First-principles data

monoclinic Al$_{2}$Ga$_{3}$N$_{2}$As$_{3}$ [Cm] / r²SCAN / energy of formation -0.49 eV per atom
SnSi5 [R32], on the lattice of GeSi5 / r²SCAN / mean distance to the nearest neighbour 2.338 Å / mean distance from the Sn site to its 4 nearest neighbours 2.551 Å
Sc3In3Sb2Te4 [P-1] / PET-OMat-S (machine-learned potential) / energy of formation -0.66 eV per atom
orthorhombic CoMoWTi [Imm2], +1% uniaxial strain along [010] / SCAN+rVV10 / net moment 0.34 μB per atom
monoclinic V$_{2}$W$_{2}$S$_{5}$Te$_{3}$ [Pm], -1.5% biaxial strain in the (100) plane / rev-vdW-DF2 / density of states within about 0.4 eV of the Fermi level 0.578 states/eV per atom / energy relative to the unstrained cell 3.188 meV/atom / mean in-plane stress, positive in tension -1.605 GPa
orthorhombic In$_{3}$Al$_{3}$P$_{2}$N$_{3}$Sb [Pmm2], +1% biaxial strain in the (100) plane / PBEsol / volume 18.4 Å³ per atom
Cs2Hg2Br2I3Cl [Pm], +0.8% uniaxial strain along [001] / r²SCAN / lattice constant a 8.065 Å / lattice constant b 6.778 Å / lattice constant c 8.809 Å / density 4.526 g/cm³ / mean distance to the nearest neighbour 2.825 Å / shortest distance from I to its first shell of neighbours 2.743 Å
orthorhombic NbLi$_{3}$S$_{2}$Se$_{2}$ [Cmm2] / SOGGA / volume 28.1 Å³ per atom
orthorhombic Cu$_{2}$K$_{2}$STe [Amm2] / PBEsol / energy of formation -0.60 eV per atom
LaZrPd6 [P4/mmm] / rSCAN / density of states within about 0.2 eV of the Fermi level 0.177 states/eV per atom
tetragonal Tl$_{2}$NiNaF$_{6}$ [I4/mmm] / PBEsol / largest spin moment on one atom 0.782 μB
tetragonal Mn$_{2}$GeSe$_{4}$ [I-42m], -2.4% uniaxial strain along [001] / HSE06 / theoretical smallest direct gap 2.449 eV / largest spin moment on one atom 4.341 μB
tetragonal LaZn$_{2}$Si$_{2}$ [P4/mmm], on the lattice of Mg2LaSi2 / WC / density of states within about 0.2 eV of the Fermi level 0.346 states/eV per atom
rhombohedral Cu$_{2}$Pt$_{3}$ [R-3m], at 5 GPa / r²SCAN / volume 13.7 Å³ per atom
orthorhombic Ga$_{3}$Al$_{3}$Rh$_{4}$Ir$_{2}$ [Pmmm], +0.8% uniaxial strain along [100] / PBEsol (remark: doubtful: the average over energy may be far from the value at the Fermi level itself, and can even change the other way) / density of states within about 0.4 eV of the Fermi level 0.365 states/eV per atom
Hf4MnPd3 [P4/mmm] / r²SCAN / energy of formation -0.49 eV per atom
B2PAs [P3m1], -2.4% biaxial strain in the (0001) plane / PET-OMat-S (machine-learned potential) / energy relative to the unstrained cell 18.96 meV/atom / mean in-plane stress, positive in tension -10.24 GPa
orthorhombic Au$_{2}$Cs$_{4}$PAs [Amm2] / PET-OMat-S+D3(BJ) (machine-learned potential) (remark: without LO-TO splitting) / top optical phonon 289 cm⁻¹
monoclinic potassium fluoroselenite (KSeO$_{2}$F) [P2$_{1}$/m] / SevenNet-0 (machine-learned potential) / volume 20.1 Å³ per atom
C18H12AgS12 [P-1] / N12 (remark: doubtful: it includes the strain energy of another functional's geometry) / energy of formation 0.09 eV per atom
cubic InPtTi$_{6}$ [Pm-3], at 6 GPa / r²SCAN / lattice constant a 5.053 Å / density 7.684 g/cm³ / mean distance to the nearest neighbour 2.525 Å / shortest distance from In to its first shell of neighbours 2.848 Å / longest distance from In to its first shell of neighbours 2.848 Å / change in volume -3.917 %
hexagonal vanadium monoselenide (VSe) [P6$_{3}$/mmc] / HSE06 (remark: not the ground state) / largest spin moment on one atom 2.733 μB
Mo2WIn3O12 [C2/m] / SevenNet-l3i5 (machine-learned potential) / shear modulus (Hill average) 62.38 GPa / Young's modulus (Hill average) 167.0 GPa / Poisson's ratio (Hill average) 0.338 / longitudinal speed of sound in a polycrystal 6.206 km/s / transverse speed of sound in a polycrystal 3.067 km/s / elastic Debye temperature 439.5 K
trigonal V$_{2}$WHf$_{2}$Se$_{10}$ [P-3m1] / LDA (remark: doubtful) / volume 20.0 Å³ per atom
trigonal InMg$_{6}$Ba$_{2}$ [P-3m1] / r²SCAN / energy of formation -0.12 eV per atom
tetragonal AgZrHf [I4mm] / r²SCAN / elastic Debye temperature 269.1 K
In5BAs6 [Pm], +1% biaxial strain in the (001) plane / r²SCAN / volume 26.1 Å³ per atom
TaRhCu2 [Pmmn] / r²SCAN / density 12.46 g/cm³ / mean distance to the nearest neighbour 2.572 Å / lattice constant a 4.462 Å / lattice constant b 5.169 Å / lattice constant c 4.749 Å / mean distance from the Rh site to its 12 nearest neighbours 2.690 Å
triclinic C$_{14}$H$_{10}$N$_{4}$O$_{4}$ [P-1] / HSE06+D3(BJ) / theoretical band gap 4.21 eV
MnMoO4 [P4/nbm] / HSE06 (remark: not the ground state) / theoretical band gap 2.29 eV
MgPbSnTe3 [P3m1], +3% uniaxial strain along [0001], other dimensions held / HSE06 / theoretical smallest direct gap 1.061 eV / energy relative to the unstrained cell 5.715 meV/atom / uniaxial stress, positive in tension 1.873 GPa
orthorhombic Sn$_{4}$InCa [Immm] / PBEsol / density of states within about 0.2 eV of the Fermi level 0.477 states/eV per atom